Within r²SCAN on HSE06 geometries, Os_Zr in monoclinic ZrO2 (charge -3, spin 1/2, about C1 symmetry, nucleus: Zr with 7 O at 2.06 to 2.22 Å, 3.55 Å from the atom with the most spin) (remark: hardly checked against measurements for such a metal; this charge is never the stable one; the isotropic part is numerically unsure by about 3 MHz; the isotropic part lacks core polarization; in a test radical the isotropic part was over 25% off the all-electron value) is found to have an isotropic ⁹¹Zr hyperfine coupling a of -5.45 MHz.